First-principles data

optB88-vdW//rev-vdW-DF2 gives the reaction TaH2(NH3)Cp2* → TaH2Cp2* + NH3* on N-terminated ε-TaN(10-11) (remark: this method puts whole depositions too far uphill; an adsorbate's ring lies on the surface, and has nearly left its metal) a reaction energy at infinite separation of the adsorbed species of -1.34 eV.

HSE06-D3(BJ)//r2SCAN+rVV10 predicts that the ligand transfer O* + BF3 → O-BF2* + F*, which hands F to a top Hf atom (originally bonded to 5 O) on a-HfO2 surface, no adsorbates (A = 1.19 nm² per surface cell) (remark: not checked against measurements; one patch of a glass that a learned potential made) has an energy of reaction, separated reactants to product of -2.70 eV and an energy of reaction at the most stable site found, referenced to the separated reactants of -3.45 eV.

RPBE//rev-vdW-DF2 predicts that the reaction cyclo[CH(SiCl2)CHCHCHCH]* → cyclo[CH(SiCl)CHCHCHCH]* + Cl* on Si/Ti-terminated Ti5Si3(0001) (remark: not checked against measurements; the program warned about an electronic state) has a reaction energy at infinite separation of the adsorbed species of -0.96 eV.

rev-vdW-DF2 predicts that the reaction CH3CH2C* → CH3CHC* + H* on Rh(100) (remark: not checked against measurements) has a reaction energy at infinite separation of the adsorbed species of 0.04 eV.

optB88-vdW//rev-vdW-DF2 predicts that the surface reaction ZrCl4* + AlH2* → AlH2Cl* + ZrCl3* on an Al-terminated (110) slab of D0_23 ZrAl3 (remark: this method puts whole depositions too far uphill) has a reaction energy at infinite separation of the adsorbed species of 0.32 eV.

r2SCAN+rVV10 gives the etch step *PH2 + *PH → *P + PH3(g) (PH3 forming from PH2 and a neighbouring PH; once the site has reacted with 3 HF) on uncovered GaP (110) crystal face (1.25 nm² slab model) (remark: not checked against measurements; other bonds change too; the initial surface may have a lower form) a reaction energy (to the separated products, at the best site found) of 1.47 eV.

HSE06-D3(BJ)//r2SCAN+rVV10 gives the reaction Cl* + H* → HCl(g) (recombinative desorption) at two top atoms that face each other across a trough (Ga-Cl and As-H) on otherwise clean GaAs(110) (1.35 nm² cell) (remark: not checked against measurements) a reaction energy including product desorption of 1.11 eV.

rev-vdW-DF2 predicts that CH3CH(CH2)CH3 ligand loss, Al(CH3CH(CH2)CH3)2(C5H5)(ads) → Al(CH3CH(CH2)CH3)(C5H5)(ads) + CH3CH(CH2)CH3(ads), on the Al-terminated NiAl(100) surface (remark: this method puts whole depositions too far uphill; a bond is so stretched that an adsorbate may be little more than its pieces; an adsorbate's ring lies on the surface, and has nearly left its metal) has a reaction energy at infinite separation of the adsorbed species of -0.48 eV.

r2SCAN on r2SCAN+rVV10 geometries gives the reaction Si-OH + HBr → Si-Br + H2O of one molecule with one Si-OH bond in amorphous SiO2 with one OH group to six Si (modelled as Si36O75H6) (at one 1.61 Å bond picked as typical, with the attacked Si bonded to 4 O, and the leaving O to 1 H and 1 Si at an angle of 125° to the bond) (remark: the same calculation in r2SCAN+rVV10 missed its lab check on reaction energies; the glass is a bond-switching model) a net reaction energy (zero at infinitely separated molecule and glass, byproduct evolved as free gas, exothermic negative) of 0.61 eV.

rev-vdW-DF2 gives the elementary step CH3CH2CH* + * → CH3CH2C* + H* on Mo5Si3(110) with Si termination (remark: not checked against measurements) a reaction energy at infinite separation of the adsorbed species of -0.38 eV.

rev-vdW-DF2//r2SCAN+rVV10 gives the reaction O-H* + O-Hf(OH)3* → (O)2Hf(OH)2* + H2O (condensation; following O-H* + HfCl4 → O-HfCl3* + HCl and then O-HfCl3* + H2O → O-HfCl2(OH)* + HCl and then O-HfCl2(OH)* + H2O → O-HfCl(OH)2* + HCl and then O-HfCl(OH)2* + H2O → O-Hf(OH)3* + HCl; the grafted Hf is bonded to one O and two OH of the surface) on hydroxyl-covered α-Al2O3(0001) surface bearing 15.3 bridging OH groups nm⁻² (lateral cell area of 1.37 nm²) (remark: not checked against measurements) an energy change of reaction to the separated products at the most favorable site identified of 1.04 eV.

optB88-vdW//rev-vdW-DF2 gives the reaction Si3H8* → SiH3SiHSiH3* + H* on Si-terminated PtSi(011) (axes b < a < c) precovered with 5.1 F per nm² (lateral cell area: 1.58 nm²) (remark: not checked against measurements; it may split as it lands) a reaction energy at infinite separation of the adsorbed species of 0.09 eV.

RPBE//rev-vdW-DF2 predicts that H loss from cyclo[CH2CH2CHCHCH2CHCHCH]* to the surface, giving cyclo[CCHCH2CH2CHCHCH2CH]* + H*, on Pt(111) (remark: not checked against measurements) has a reaction energy at infinite separation of the adsorbed species of 0.16 eV.

optB88-vdW//rev-vdW-DF2 predicts that the reaction Si2H6* → SiH3SiH2* + H* on Ni-terminated δ-Ni2Si(100) (axes b < a < c) precovered with 5.7 CO per nm² (1.05 nm² cell) (remark: not checked against measurements; an adsorbate has partly split; it may split as it lands; the layer rearranges into a higher form than its reference, and a lower one may exist) has a reaction energy at infinite separation of the adsorbed species of -0.23 eV.

PBE0-D3(BJ) on r2SCAN+rVV10 geometries predicts that the reaction P-O + H2S → P-SH + H-O of one molecule with one P-O bond in BPSG (Si28B6P4O75 model, Si:B:P = 14:3:2) (lowest value found among bonds of this type) (remark: the same calculation in r2SCAN+rVV10 missed its lab check on reaction energies; the glass is a bond-switching model) has a ΔE_rxn (vs. free molecule + empty glass, negative = favourable) of -0.08 eV.

rev-vdW-DF2 gives splitting of Al(CH2CHCH2)* into Al* and CH2CHCH2* on the Al-terminated (10-11) facet of Ni2Al3 (remark: this method puts whole depositions too far uphill) a reaction energy at infinite separation of the adsorbed species of -0.68 eV.

RPBE//r2SCAN+rVV10 gives the reaction O-H* + Ti(NMe2)4 → O-Ti(NMe2)3* + HNMe2 (first ligand exchange) on GaN(0001), with OH on three in four of the top Ga atoms and H2O on the rest (1.05 nm² cell) (remark: not checked against measurements; other bonds change too; the polar slab has an unscreened field) an energy of the separated products relative to the separated reactants of -0.59 eV and an energy of reaction from isolated reactants to adsorbed products, before any product desorbs of 1.07 eV.

r2SCAN+rVV10//rev-vdW-DF2 predicts that ring-opening reaction of cyclo[C(O)CCCHCHCH]* to adsorbed CCCHCHCHCO over Ir(100) (remark: not checked against measurements) has a reaction energy at infinite separation of the adsorbed species of -0.91 eV.

r2SCAN+rVV10//rev-vdW-DF2 gives the reaction CH3N(C)CHCO* → CH3N(C)CH* + CO* on Co(0001) (remark: not checked against measurements) a reaction energy at infinite separation of the adsorbed species of 0.27 eV.

rev-vdW-DF2 gives the splitting of adsorbed SiHI2 into adsorbed SiI2 and one hydrogen adatom on the silicon-terminated (210) face of HfSi (axis lengths b < c < a) (remark: not checked against measurements; an adsorbate has partly split) a reaction energy at infinite separation of the adsorbed species of 0.10 eV.

rev-vdW-DF2 predicts that the reaction HfCpCl3* → HfCpCl2* + Cl* on Hf/N-terminated HfN(100) (remark: this method puts whole depositions too far uphill) has a reaction energy at infinite separation of the adsorbed species of -0.01 eV.

RPBE//rev-vdW-DF2 gives the reaction CH3NC(CH3)NCH2O* → CH3NC(CH3)NCH2* + O* on Cu(111) (remark: not checked against measurements) a reaction energy at infinite separation of the adsorbed species of 0.84 eV.

r2SCAN+rVV10//rev-vdW-DF2 predicts that the reaction CH3C(CH3)NCCH3* → CH3C(CH2)NCCH3* + H* on Al/Cu-terminated θ-CuAl2(101) (remark: not checked against measurements) has a reaction energy at infinite separation of the adsorbed species of -0.23 eV.

RPBE//r2SCAN+rVV10 predicts that the etch step (*Si)(*SiH)2SiH → the surface without it + SiH2(g) (SiH2 leaving, with its neighbour's H) on H-terminated Si(110) (one H per surface Si atom) (1.25 nm² slab model) (remark: r2SCAN+rVV10 missed its lab check on desorption; for the first to leave a perfect terrace) has an energy change on reaction to the separated products of 4.64 eV.